Calculated properties

- cubic sodium thioarsenite (space group P2_13, cubic), As-on-S antisite defect: r2SCAN with HSE06 band edges unpaired electrons (charge +3) 0.00, unpaired electrons (charge +2) 1, unpaired electrons (charge +1) 0.00, unpaired electrons (charge 0) 1, unpaired electrons (charge -1) 0.00